Relaxed structures from a DFT study of Ti substituting for Al at the Σ11 (113)[1-10] symmetric tilt grain boundary in L12 Al3Sc

They can include metastable forms and reference structures, such as a clean host or a free molecule. Learned potentials proposed many of the starting structures, and made any amorphous part.

A periodic cell (Al131Sc44Ti), relaxed in r2SCAN with the first 24 atoms held:
176
Lattice="11.5587 0 0 -2.8897 9.5839 0 0 0 27.6791" pbc="T T T"
Al 4.335 4.705 0
Al 10.114 4.705 0
Sc 1.445 4.833 0
Sc 7.224 4.833 0
Al 0.033 9.565 0
Al 2.856 9.565 0
Al 5.812 9.565 0
Al 8.636 9.565 0
Al -0.01 2.573 1.354
Al 2.9 2.573 1.354
Al 5.769 2.573 1.354
Al 8.679 2.573 1.354
Al 1.445 7.404 1.386
Al 7.224 7.404 1.386
Sc -1.445 7.397 1.471
Sc 4.335 7.397 1.471
Sc -1.445 7.397 26.208
Sc 4.335 7.397 26.208
Al -0.01 2.573 26.325
Al 2.9 2.573 26.325
Al 5.769 2.573 26.325
Al 8.679 2.573 26.325
Al 1.445 7.404 26.293
Al 7.224 7.404 26.293
Sc 4.334 0.409 2.615
Sc 10.114 0.41 2.614
Al 1.445 0.463 2.56
Al 7.224 0.464 2.558
Al 0.008 5.187 2.554
Al 2.883 5.187 2.553
Al 5.787 5.188 2.553
Al 8.661 5.189 2.553
Sc 1.445 3.043 3.836
Al 4.336 3.044 3.81
Sc 7.225 3.045 3.833
Al 10.114 3.045 3.811
Al 0.002 7.84 3.853
Al 2.886 7.839 3.853
Al 5.783 7.84 3.853
Al 8.666 7.841 3.853
Sc -1.445 5.654 5.041
Sc 4.335 5.652 5.039
Al 0.003 0.87 5.07
Al 2.885 0.869 5.071
Al 5.78 0.869 5.068
Al 8.667 0.869 5.067
Al 1.445 5.659 5.051
Al 7.224 5.659 5.051
Al -0.002 3.482 6.308
Al 2.891 3.481 6.307
Al 5.779 3.484 6.302
Al 8.67 3.485 6.303
Al -1.445 8.267 6.314
Sc 1.443 8.273 6.307
Al 4.334 8.263 6.312
Sc 7.225 8.274 6.307
Sc 1.445 1.3 7.544
Al 4.328 1.303 7.535
Sc 7.224 1.296 7.53
Al 10.119 1.305 7.534
Al -0.002 6.083 7.538
Al 2.891 6.082 7.536
Al 5.776 6.083 7.533
Al 8.67 6.085 7.535
Al 1.445 3.906 8.797
Sc 4.329 3.911 8.797
Al 7.222 3.913 8.78
Sc 10.117 3.911 8.798
Al 0.007 8.707 8.775
Al 2.89 8.693 8.765
Al 5.776 8.696 8.764
Al 8.664 8.71 8.774
Al 5.775 1.725 9.972
Al 8.669 1.728 9.975
Al -1.441 6.504 10.03
Sc 1.446 6.521 10.004
Al 4.328 6.51 10.034
Sc 7.22 6.534 9.999
Al 0.044 1.748 10.06
Al 2.845 1.747 10.06
Sc -1.444 9.109 11.223
Sc 4.334 9.155 11.213
Al 0.05 4.322 11.322
Al 2.843 4.322 11.325
Al 5.781 4.391 11.271
Al 8.659 4.393 11.268
Al 1.446 9.098 11.274
Al 7.222 9.105 11.281
Sc 4.399 2.162 12.365
Al 7.223 2.18 12.409
Sc 10.047 2.179 12.367
Al -0.004 6.979 12.485
Al 2.909 6.98 12.477
Al 5.764 6.99 12.477
Al 8.665 6.987 12.487
Ti 1.442 2.082 12.681
Sc 7.224 4.742 13.828
Al -1.442 4.879 13.831
Al 4.331 4.877 13.82
Al 0.004 9.577 13.809
Al 2.941 9.577 13.842
Al 5.73 9.573 13.84
Al 8.66 9.573 13.81
Sc 1.446 4.802 13.901
Al 7.223 2.17 15.188
Al -0.008 7.04 15.188
Al 2.896 7.028 15.194
Al 5.774 7.012 15.183
Al 8.673 7.023 15.177
Sc 4.293 2.208 15.281
Sc 10.151 2.204 15.284
Al 1.443 2.296 15.362
Al -0.008 4.436 16.43
Al 2.895 4.438 16.43
Al 5.791 4.397 16.386
Al 8.66 4.397 16.388
Al 1.442 9.145 16.385
Al 7.225 9.133 16.372
Sc -1.448 9.203 16.442
Sc 4.335 9.178 16.459
Al -1.448 6.562 17.65
Al -0.004 1.767 17.699
Al 2.893 1.764 17.7
Al 5.776 1.759 17.669
Al 8.671 1.759 17.669
Sc 1.443 6.571 17.682
Al 4.337 6.554 17.654
Sc 7.225 6.554 17.668
Al 1.444 3.94 18.9
Sc 4.342 3.944 18.891
Al 7.224 3.935 18.881
Sc 10.105 3.946 18.891
Al 0.001 8.735 18.902
Al 2.885 8.73 18.908
Al 5.785 8.726 18.904
Al 8.665 8.731 18.898
Sc 1.444 1.321 20.147
Sc 7.225 1.321 20.134
Al -0.003 6.111 20.148
Al 5.779 6.109 20.144
Al 8.668 6.11 20.142
Al 4.336 1.329 20.155
Al 10.111 1.328 20.155
Al 2.892 6.111 20.151
Al -0.002 3.503 21.376
Al 2.891 3.503 21.376
Al 5.781 3.503 21.374
Al 8.668 3.502 21.375
Al -1.446 8.284 21.367
Sc 1.443 8.293 21.372
Al 4.335 8.283 21.363
Sc 7.225 8.291 21.369
Al 0.002 0.881 22.612
Al 2.887 0.882 22.613
Al 5.784 0.881 22.61
Al 8.666 0.882 22.609
Sc -1.446 5.668 22.639
Al 1.445 5.676 22.63
Sc 4.335 5.667 22.64
Al 7.224 5.675 22.629
Sc 1.445 3.052 23.844
Sc 7.224 3.053 23.843
Al 2.888 7.85 23.826
Al 8.667 7.849 23.826
Al 0.002 7.85 23.826
Al 5.781 7.85 23.825
Al 4.335 3.053 23.871
Al 10.113 3.053 23.87
Sc 4.335 0.413 25.064
Sc 10.114 0.414 25.063
Al 1.445 0.468 25.123
Al 7.224 0.469 25.121
Al 0.007 5.191 25.125
Al 2.881 5.193 25.126
Al 5.788 5.192 25.125
Al 8.66 5.193 25.126

A periodic cell (Al131Sc44Ti), relaxed in r2SCAN with the first 24 atoms held:
176
Lattice="11.5587 0 0 -2.8897 9.5839 0 0 0 27.6791" pbc="T T T"
Al 4.335 4.705 0
Al 10.114 4.705 0
Sc 1.445 4.833 0
Sc 7.224 4.833 0
Al 0.033 9.565 0
Al 2.856 9.565 0
Al 5.812 9.565 0
Al 8.636 9.565 0
Al -0.01 2.573 1.354
Al 2.9 2.573 1.354
Al 5.769 2.573 1.354
Al 8.679 2.573 1.354
Al 1.445 7.404 1.386
Al 7.224 7.404 1.386
Sc -1.445 7.397 1.471
Sc 4.335 7.397 1.471
Sc -1.445 7.397 26.208
Sc 4.335 7.397 26.208
Al -0.01 2.573 26.325
Al 2.9 2.573 26.325
Al 5.769 2.573 26.325
Al 8.679 2.573 26.325
Al 1.445 7.404 26.293
Al 7.224 7.404 26.293
Sc 4.328 0.413 2.617
Sc 10.11 0.413 2.612
Al 1.442 0.465 2.559
Al 7.219 0.468 2.558
Al 0.005 5.19 2.554
Al 2.878 5.191 2.555
Al 5.783 5.19 2.555
Al 8.658 5.19 2.555
Sc 1.439 3.045 3.835
Sc 7.217 3.05 3.841
Al 4.326 3.051 3.806
Al 10.107 3.05 3.81
Al 2.88 7.843 3.849
Al -0.003 7.843 3.852
Al 5.779 7.845 3.853
Al 8.662 7.846 3.852
Sc -1.451 5.662 5.043
Al 1.439 5.667 5.049
Sc 4.33 5.659 5.045
Al 7.22 5.673 5.049
Al -0.006 0.873 5.067
Al 2.882 0.878 5.074
Al 5.768 0.875 5.067
Al 8.663 0.875 5.06
Al -0.011 3.496 6.304
Al 2.88 3.488 6.301
Al 5.768 3.494 6.315
Al 8.666 3.501 6.308
Al -1.454 8.276 6.312
Sc 1.434 8.28 6.301
Al 4.323 8.27 6.315
Sc 7.216 8.284 6.309
Sc 1.425 1.311 7.53
Sc 7.238 1.303 7.497
Al 10.107 1.321 7.535
Al -0.012 6.1 7.533
Al 2.876 6.117 7.531
Al 5.78 6.103 7.533
Al 8.656 6.095 7.537
Al 4.34 1.323 7.572
Al 1.422 3.921 8.789
Al 7.192 3.898 8.815
Sc 10.106 3.938 8.799
Sc 4.293 3.979 8.777
Al -0.002 8.725 8.773
Al 5.772 8.726 8.777
Al 8.662 8.721 8.771
Al 2.874 8.759 8.794
Al -0.014 1.75 9.99
Al 2.905 1.757 9.992
Ti 5.744 1.759 10.007
Al 8.608 1.759 9.993
Al -1.452 6.547 10.029
Sc 1.433 6.539 10.002
Al 4.325 6.548 10.034
Sc 7.219 6.56 10.005
Sc -1.461 9.178 11.223
Al -0.01 4.404 11.288
Al 2.863 4.404 11.276
Al 5.787 4.369 11.253
Al 8.649 4.407 11.286
Sc 4.344 9.148 11.255
Al 7.219 9.139 11.284
Al 1.46 9.16 11.252
Al 1.411 2.191 12.436
Sc 4.289 2.207 12.421
Al 7.185 2.194 12.408
Sc 10.09 2.205 12.387
Al -0.002 7.031 12.48
Al 2.874 7.026 12.497
Al 5.777 6.996 12.487
Al 8.673 7.025 12.491
Al 0.034 0.023 13.845
Al 2.858 0.009 13.841
Al 8.645 0.026 13.845
Sc 1.452 4.758 13.838
Sc 7.24 4.769 13.849
Al -1.435 4.893 13.849
Al 4.346 4.903 13.845
Al 5.815 0.003 13.852
Al 1.477 2.179 15.209
Al 7.252 2.176 15.189
Al 0.005 7.017 15.189
Al 2.914 7.01 15.205
Al 5.783 7.022 15.193
Al 8.691 7.018 15.196
Sc 4.364 2.185 15.319
Sc 10.146 2.197 15.321
Al 0.029 4.4 16.395
Al 2.897 4.396 16.395
Al 5.806 4.397 16.396
Al 8.676 4.396 16.393
Al 1.463 9.121 16.407
Al 7.24 9.127 16.406
Sc -1.429 9.178 16.458
Sc 4.351 9.175 16.465
Al 0.023 1.746 17.696
Al 2.903 1.743 17.694
Al 5.802 1.746 17.692
Al 8.685 1.743 17.692
Al -1.43 6.542 17.652
Sc 1.458 6.538 17.679
Al 4.35 6.538 17.652
Sc 7.239 6.54 17.674
Al 1.459 3.923 18.893
Sc 4.348 3.927 18.881
Al 7.238 3.925 18.892
Sc 10.128 3.929 18.878
Al 0.013 8.711 18.91
Al 2.899 8.713 18.911
Al 5.794 8.711 18.911
Al 8.679 8.713 18.911
Sc 1.458 1.308 20.147
Sc 7.237 1.308 20.145
Al 0.009 6.095 20.145
Al 2.902 6.095 20.146
Al 5.789 6.095 20.145
Al 8.683 6.096 20.145
Al 4.347 1.315 20.154
Al 10.126 1.315 20.151
Al 0.008 3.493 21.374
Al 2.901 3.492 21.376
Al 5.787 3.492 21.374
Al 8.681 3.493 21.375
Al -1.436 8.272 21.367
Sc 1.453 8.279 21.375
Al 4.344 8.272 21.368
Sc 7.232 8.278 21.376
Al 0.011 0.874 22.611
Al 2.895 0.875 22.612
Al 5.791 0.873 22.611
Al 8.674 0.875 22.611
Sc -1.437 5.66 22.639
Al 1.452 5.666 22.631
Sc 4.341 5.659 22.639
Al 7.232 5.665 22.63
Sc 1.45 3.048 23.844
Sc 7.229 3.048 23.844
Al 0.007 7.844 23.827
Al 2.892 7.843 23.827
Al 5.786 7.844 23.827
Al 8.671 7.843 23.827
Al 4.339 3.049 23.87
Al 10.119 3.049 23.871
Sc 4.338 0.411 25.063
Sc 10.117 0.411 25.063
Al 1.449 0.467 25.122
Al 7.228 0.466 25.122
Al 0.011 5.189 25.125
Al 2.885 5.189 25.126
Al 5.79 5.189 25.126
Al 8.663 5.19 25.126

A periodic cell (Al131Sc44Ti, net moment 2.3 μB), relaxed in r2SCAN with the first 24 atoms held:
176
Lattice="11.5587 0 0 -2.8897 9.5839 0 0 0 27.6791" pbc="T T T"
Al 4.335 4.705 0
Al 10.114 4.705 0
Sc 1.445 4.833 0
Sc 7.224 4.833 0
Al 0.033 9.565 0
Al 2.856 9.565 0
Al 5.812 9.565 0
Al 8.636 9.565 0
Al -0.01 2.573 1.354
Al 2.9 2.573 1.354
Al 5.769 2.573 1.354
Al 8.679 2.573 1.354
Al 1.445 7.404 1.386
Al 7.224 7.404 1.386
Sc -1.445 7.397 1.471
Sc 4.335 7.397 1.471
Sc -1.445 7.397 26.208
Sc 4.335 7.397 26.208
Al -0.01 2.573 26.325
Al 2.9 2.573 26.325
Al 5.769 2.573 26.325
Al 8.679 2.573 26.325
Al 1.445 7.404 26.293
Al 7.224 7.404 26.293
Sc 4.334 0.411 2.612
Sc 10.114 0.412 2.614
Al 1.446 0.466 2.555
Al 7.224 0.465 2.556
Al 0.009 5.189 2.551
Al 2.883 5.19 2.55
Al 5.788 5.189 2.551
Al 8.662 5.19 2.55
Sc 1.445 3.047 3.831
Al 4.336 3.048 3.805
Sc 7.226 3.048 3.829
Al 10.115 3.049 3.807
Al 0.004 7.845 3.849
Al 2.888 7.845 3.85
Al 5.782 7.845 3.85
Al 8.667 7.845 3.85
Sc -1.443 5.661 5.033
Al 1.445 5.667 5.045
Sc 4.336 5.659 5.035
Al 7.227 5.666 5.046
Al 0.003 0.875 5.066
Al 2.888 0.875 5.064
Al 5.784 0.875 5.063
Al 8.666 0.875 5.065
Al -0.001 3.492 6.299
Al 2.892 3.491 6.294
Al 5.781 3.491 6.294
Al 8.672 3.492 6.3
Al -1.444 8.274 6.309
Sc 1.446 8.28 6.3
Al 4.336 8.275 6.308
Sc 7.225 8.28 6.3
Sc 1.447 1.311 7.532
Al 4.336 1.313 7.521
Sc 7.225 1.311 7.532
Al 10.115 1.313 7.526
Al -0.004 6.097 7.528
Al 2.892 6.096 7.525
Al 5.781 6.095 7.526
Al 8.673 6.097 7.528
Al 1.449 3.922 8.787
Sc 4.336 3.929 8.77
Al 7.223 3.923 8.786
Sc 10.115 3.928 8.794
Al 0.003 8.711 8.765
Al 2.889 8.713 8.764
Al 5.786 8.714 8.764
Al 8.667 8.712 8.767
Al 0.001 1.742 9.983
Al 8.673 1.742 9.983
Al 2.881 1.752 9.983
Al 5.79 1.751 9.981
Al -1.445 6.539 10.024
Sc 1.445 6.538 9.988
Al 4.337 6.533 10.017
Sc 7.225 6.538 9.992
Sc -1.445 9.177 11.217
Sc 4.337 9.177 11.213
Al 0.016 4.396 11.273
Al 2.917 4.397 11.316
Al 5.754 4.399 11.318
Al 8.657 4.397 11.274
Al 1.452 9.095 11.28
Al 7.219 9.107 11.297
Sc 4.336 2.134 12.364
Sc 10.118 2.193 12.368
Al 1.449 2.182 12.452
Al 7.227 2.178 12.453
Al -0.008 7.014 12.481
Al 2.932 6.964 12.492
Al 5.741 6.967 12.494
Al 8.675 7.016 12.483
Al 0.028 0.01 13.839
Al 8.637 0.006 13.837
Sc 1.406 4.77 13.839
Ti 4.336 4.813 13.839
Sc 7.263 4.771 13.838
Al -1.445 4.886 13.837
Al -0.048 9.576 13.837
Al 2.935 9.573 13.839
Al 1.439 2.18 15.222
Al 7.217 2.178 15.223
Al -0.011 7.013 15.195
Al 2.931 6.964 15.185
Al 5.739 6.968 15.182
Al 8.673 7.016 15.194
Sc 4.328 2.134 15.314
Sc 10.107 2.193 15.308
Al 0.013 4.394 16.404
Al 2.912 4.397 16.36
Al 5.751 4.398 16.359
Al 8.652 4.397 16.404
Al 1.449 9.094 16.396
Al 7.215 9.106 16.378
Sc -1.449 9.177 16.459
Sc 4.333 9.177 16.464
Al -0.005 1.742 17.692
Al 8.668 1.74 17.695
Al 2.877 1.751 17.695
Al 5.785 1.751 17.695
Al -1.448 6.538 17.653
Sc 1.442 6.537 17.689
Al 4.333 6.534 17.66
Sc 7.222 6.538 17.684
Al 1.445 3.922 18.892
Sc 4.331 3.928 18.907
Al 7.219 3.922 18.891
Sc 10.112 3.927 18.883
Al -0.002 8.71 18.912
Al 2.884 8.712 18.914
Al 5.781 8.713 18.913
Al 8.663 8.711 18.91
Sc 1.444 1.311 20.145
Sc 7.221 1.311 20.146
Al -0.008 6.097 20.149
Al 8.67 6.096 20.149
Al 4.332 1.314 20.157
Al 10.112 1.313 20.152
Al 2.888 6.095 20.153
Al 5.778 6.094 20.151
Al -0.004 3.492 21.378
Al 2.888 3.491 21.384
Al 5.777 3.491 21.384
Al 8.669 3.492 21.378
Al -1.448 8.273 21.368
Sc 1.442 8.28 21.378
Al 4.333 8.274 21.37
Sc 7.222 8.279 21.378
Al 0.001 0.875 22.613
Al 2.886 0.875 22.614
Al 5.782 0.875 22.615
Al 8.664 0.875 22.613
Sc -1.447 5.66 22.645
Al 1.442 5.666 22.633
Sc 4.332 5.659 22.644
Al 7.224 5.665 22.632
Sc 1.443 3.047 23.848
Sc 7.224 3.047 23.849
Al 0.001 7.846 23.828
Al 2.886 7.844 23.829
Al 5.78 7.845 23.828
Al 8.666 7.844 23.828
Al 4.333 3.047 23.873
Al 10.113 3.048 23.872
Sc 4.334 0.411 25.066
Sc 10.114 0.411 25.064
Al 1.445 0.466 25.125
Al 7.223 0.466 25.124
Al 0.007 5.189 25.128
Al 2.879 5.191 25.128
Al 5.787 5.188 25.128
Al 8.66 5.19 25.128

A periodic cell (Al131Sc44Ti, net moment 1.3 μB), relaxed in r2SCAN with the first 24 atoms held:
176
Lattice="11.5587 0 0 -2.8897 9.5839 0 0 0 27.6791" pbc="T T T"
Al 4.335 4.705 0
Al 10.114 4.705 0
Sc 1.445 4.833 0
Sc 7.224 4.833 0
Al 0.033 9.565 0
Al 2.856 9.565 0
Al 5.812 9.565 0
Al 8.636 9.565 0
Al -0.01 2.573 1.354
Al 2.9 2.573 1.354
Al 5.769 2.573 1.354
Al 8.679 2.573 1.354
Al 1.445 7.404 1.386
Al 7.224 7.404 1.386
Sc -1.445 7.397 1.471
Sc 4.335 7.397 1.471
Sc -1.445 7.397 26.208
Sc 4.335 7.397 26.208
Al -0.01 2.573 26.325
Al 2.9 2.573 26.325
Al 5.769 2.573 26.325
Al 8.679 2.573 26.325
Al 1.445 7.404 26.293
Al 7.224 7.404 26.293
Sc 4.334 0.412 2.615
Sc 10.113 0.412 2.615
Al 1.445 0.465 2.558
Al 7.224 0.466 2.557
Al 0.008 5.189 2.553
Al 2.883 5.189 2.553
Al 5.787 5.189 2.553
Al 8.662 5.19 2.554
Sc 1.446 3.048 3.834
Al 4.336 3.049 3.809
Sc 7.226 3.048 3.833
Al 10.115 3.049 3.81
Al 0.002 7.845 3.852
Al 2.888 7.845 3.852
Al 5.782 7.844 3.852
Al 8.666 7.845 3.852
Sc -1.445 5.661 5.04
Al 1.445 5.666 5.048
Sc 4.334 5.66 5.038
Al 0.004 0.875 5.067
Al 2.886 0.875 5.066
Al 5.783 0.875 5.067
Al 8.666 0.874 5.069
Al 7.223 5.666 5.051
Al -0.001 3.494 6.301
Al 2.891 3.494 6.304
Al 5.779 3.492 6.302
Al 8.67 3.492 6.305
Al -1.445 8.274 6.312
Sc 1.444 8.281 6.302
Al 4.334 8.273 6.312
Sc 7.223 8.28 6.309
Sc 1.445 1.31 7.531
Al 4.334 1.316 7.524
Sc 7.226 1.305 7.536
Al 10.115 1.318 7.523
Al -0.002 6.097 7.533
Al 2.89 6.097 7.533
Al 5.776 6.093 7.531
Al 8.669 6.094 7.534
Al 1.444 3.926 8.783
Sc 4.334 3.929 8.798
Al 7.224 3.922 8.786
Sc 10.114 3.928 8.799
Al 0.005 8.715 8.764
Al 2.883 8.712 8.768
Al 5.782 8.71 8.772
Al 8.659 8.714 8.774
Al 5.783 1.743 9.986
Al 8.675 1.732 9.99
Al 0.008 1.752 9.979
Al 2.887 1.756 9.992
Al -1.453 6.531 10.03
Sc 1.441 6.544 10.008
Al 4.331 6.539 10.022
Sc 7.217 6.536 9.991
Sc -1.428 9.172 11.2
Sc 4.329 9.169 11.213
Al 0.015 4.395 11.281
Al 2.875 4.397 11.286
Al 5.79 4.397 11.278
Al 8.663 4.406 11.287
Al 1.455 9.132 11.286
Al 7.244 9.127 11.332
Sc 4.357 2.207 12.367
Sc 10.113 2.203 12.374
Al 1.443 2.16 12.464
Al 7.224 2.169 12.452
Al -0.021 7.024 12.486
Al 2.9 7.018 12.485
Al 5.769 7.006 12.481
Al 8.671 7.021 12.493
Al 5.838 0.017 13.839
Al 8.684 0.024 13.838
Al 2.869 0.065 13.838
Sc 7.208 4.728 13.838
Sc 1.433 4.788 13.839
Al -1.46 4.885 13.837
Al 4.325 4.888 13.837
Ti -2.84 9.572 13.84
Al 1.433 2.161 15.214
Al 7.215 2.169 15.223
Al -0.023 7.025 15.19
Al 2.898 7.019 15.192
Al 5.767 7.007 15.195
Al 8.668 7.023 15.184
Sc 4.349 2.208 15.309
Sc 10.104 2.205 15.304
Al 7.241 9.127 16.345
Al 0.013 4.395 16.397
Al 2.871 4.399 16.392
Al 5.787 4.397 16.399
Al 8.658 4.407 16.39
Al 1.452 9.132 16.389
Sc -1.431 9.173 16.476
Sc 4.325 9.17 16.464
Al -1.455 6.532 17.647
Al 5.778 1.745 17.691
Al 8.671 1.732 17.689
Al 0.004 1.754 17.698
Al 2.883 1.757 17.687
Sc 1.439 6.545 17.669
Al 4.328 6.54 17.655
Sc 7.214 6.537 17.686
Al 1.441 3.927 18.895
Sc 4.331 3.93 18.88
Al 7.221 3.924 18.892
Sc 10.111 3.929 18.879
Al 0.002 8.716 18.913
Al 2.88 8.713 18.91
Al 5.778 8.71 18.905
Al 8.654 8.716 18.903
Sc 1.442 1.312 20.147
Sc 7.223 1.306 20.142
Al -0.004 6.097 20.144
Al 2.887 6.097 20.146
Al 5.773 6.093 20.147
Al 8.666 6.095 20.145
Al 4.331 1.317 20.155
Al 10.113 1.32 20.156
Al -0.004 3.495 21.378
Al 2.888 3.495 21.374
Al 5.777 3.493 21.377
Al 8.668 3.493 21.374
Al -1.448 8.275 21.365
Sc 1.441 8.282 21.376
Al 4.331 8.273 21.366
Sc 7.221 8.281 21.37
Al 0.002 0.876 22.611
Al 2.886 0.876 22.613
Al 5.782 0.875 22.611
Al 8.665 0.876 22.61
Sc -1.448 5.662 22.638
Al 1.443 5.667 22.631
Sc 4.331 5.661 22.641
Al 7.221 5.666 22.628
Sc 1.444 3.048 23.844
Sc 7.224 3.048 23.845
Al 0 7.846 23.826
Al 2.886 7.845 23.827
Al 5.78 7.845 23.825
Al 8.666 7.845 23.827
Al 4.335 3.048 23.87
Al 10.114 3.05 23.869
Sc 4.334 0.411 25.064
Sc 10.113 0.412 25.063
Al 1.444 0.466 25.122
Al 7.224 0.466 25.122
Al 0.007 5.189 25.125
Al 2.88 5.191 25.126
Al 5.786 5.189 25.125
Al 8.66 5.191 25.125

A periodic cell (Al131Sc44Ti, net moment 1.6 μB), relaxed in r2SCAN with the first 24 atoms held:
176
Lattice="11.5587 0 0 -2.8897 9.5839 0 0 0 27.6791" pbc="T T T"
Al 4.335 4.705 0
Al 10.114 4.705 0
Sc 1.445 4.833 0
Sc 7.224 4.833 0
Al 0.033 9.565 0
Al 2.856 9.565 0
Al 5.812 9.565 0
Al 8.636 9.565 0
Al -0.01 2.573 1.354
Al 2.9 2.573 1.354
Al 5.769 2.573 1.354
Al 8.679 2.573 1.354
Al 1.445 7.404 1.386
Al 7.224 7.404 1.386
Sc -1.445 7.397 1.471
Sc 4.335 7.397 1.471
Sc -1.445 7.397 26.208
Sc 4.335 7.397 26.208
Al -0.01 2.573 26.325
Al 2.9 2.573 26.325
Al 5.769 2.573 26.325
Al 8.679 2.573 26.325
Al 1.445 7.404 26.293
Al 7.224 7.404 26.293
Sc 4.334 0.41 2.614
Sc 10.113 0.41 2.613
Al 1.445 0.463 2.559
Al 7.224 0.464 2.558
Al 0.008 5.188 2.553
Al 2.883 5.188 2.552
Al 5.788 5.188 2.552
Al 8.661 5.189 2.552
Sc 1.445 3.044 3.834
Al 4.336 3.045 3.809
Sc 7.225 3.046 3.832
Al 10.113 3.046 3.81
Al 0.003 7.841 3.852
Al 2.886 7.841 3.852
Al 5.783 7.842 3.852
Al 8.666 7.843 3.852
Sc -1.445 5.657 5.039
Al 1.445 5.662 5.049
Sc 4.335 5.655 5.038
Al 0.003 0.872 5.067
Al 2.885 0.871 5.069
Al 5.781 0.871 5.067
Al 8.666 0.871 5.067
Al 7.224 5.661 5.05
Al -0.001 3.486 6.304
Al 2.891 3.485 6.304
Al 5.779 3.487 6.301
Al 8.669 3.488 6.301
Al -1.445 8.269 6.313
Sc 1.443 8.276 6.306
Al 4.335 8.266 6.312
Sc 7.225 8.277 6.306
Sc 1.444 1.304 7.537
Al 4.329 1.307 7.532
Sc 7.224 1.3 7.531
Al 10.118 1.308 7.531
Al -0.002 6.087 7.534
Al 2.891 6.087 7.533
Al 5.776 6.087 7.532
Al 8.67 6.088 7.534
Al 1.445 3.913 8.788
Sc 4.331 3.916 8.792
Al 7.222 3.916 8.781
Sc 10.115 3.915 8.791
Al 0.006 8.711 8.773
Al 2.89 8.699 8.764
Al 5.778 8.7 8.764
Al 8.664 8.712 8.773
Al 5.775 1.73 9.975
Al 8.67 1.733 9.977
Al 0.038 1.752 10.042
Al 2.85 1.752 10.042
Al -1.441 6.508 10.027
Sc 1.446 6.529 10
Al 4.329 6.516 10.032
Sc 7.221 6.536 10
Sc -1.444 9.119 11.225
Sc 4.334 9.16 11.215
Al 0.044 4.336 11.307
Al 2.849 4.337 11.31
Al 5.781 4.392 11.272
Al 8.66 4.393 11.27
Al 1.446 9.102 11.276
Al 7.223 9.109 11.282
Sc 4.386 2.168 12.365
Al 7.224 2.181 12.417
Sc 10.061 2.183 12.367
Al -0.002 6.983 12.486
Al 2.907 6.985 12.477
Al 5.764 6.994 12.478
Al 8.666 6.991 12.488
Ti 1.442 2.104 12.638
Al 5.828 -0.001 13.844
Sc 7.224 4.743 13.83
Al -1.442 4.878 13.832
Al 4.331 4.877 13.822
Al -0.003 9.565 13.828
Al 5.734 9.58 13.841
Al 8.666 9.562 13.828
Sc 1.446 4.792 13.894
Al 7.223 2.172 15.197
Al -0.01 7.031 15.192
Al 2.897 7.026 15.194
Al 5.774 7.011 15.184
Al 8.674 7.016 15.182
Sc 4.299 2.204 15.29
Sc 10.146 2.202 15.293
Al 1.443 2.261 15.354
Al -0.002 4.424 16.43
Al 2.89 4.428 16.427
Al 5.79 4.395 16.388
Al 8.659 4.394 16.392
Al 1.442 9.14 16.391
Al 7.225 9.129 16.379
Sc -1.448 9.182 16.467
Sc 4.335 9.177 16.461
Al -0.004 1.758 17.702
Al 2.893 1.755 17.703
Al 5.776 1.754 17.675
Al 8.67 1.754 17.676
Al 4.337 6.549 17.654
Sc 7.225 6.549 17.671
Al -1.448 6.552 17.656
Sc 1.444 6.564 17.68
Al 1.444 3.935 18.898
Sc 4.341 3.939 18.89
Al 7.224 3.931 18.884
Sc 10.106 3.94 18.892
Al 0.001 8.726 18.909
Al 2.886 8.724 18.91
Al 5.783 8.72 18.908
Al 8.665 8.723 18.907
Sc 1.444 1.317 20.148
Sc 7.224 1.317 20.137
Al 5.779 6.105 20.146
Al 8.668 6.104 20.146
Al 4.336 1.324 20.158
Al 10.112 1.324 20.158
Al -0.002 6.105 20.151
Al 2.892 6.106 20.151
Al -0.002 3.499 21.377
Al 2.891 3.5 21.377
Al 5.78 3.5 21.375
Al 8.668 3.499 21.377
Al -1.446 8.28 21.37
Sc 1.443 8.289 21.374
Al 4.334 8.28 21.365
Sc 7.224 8.287 21.372
Al 0.002 0.879 22.613
Al 2.887 0.879 22.614
Al 5.784 0.879 22.611
Al 8.666 0.879 22.611
Sc -1.446 5.664 22.642
Al 1.445 5.673 22.631
Sc 4.335 5.664 22.641
Al 7.224 5.672 22.63
Sc 1.445 3.051 23.844
Sc 7.224 3.052 23.844
Al 0.002 7.848 23.828
Al 2.888 7.848 23.827
Al 5.781 7.849 23.826
Al 8.667 7.848 23.827
Al 4.335 3.051 23.871
Al 10.113 3.051 23.871
Sc 4.335 0.413 25.064
Sc 10.114 0.413 25.064
Al 1.445 0.467 25.123
Al 7.224 0.468 25.122
Al 0.007 5.19 25.127
Al 2.881 5.192 25.127
Al 5.788 5.191 25.126
Al 8.66 5.192 25.127
